Task: estimate the r2SCAN meta-GGA result for tetragonal NaIrSi3 [I4mm, tetragonal].
Answer: formation energy -0.3 eV per atom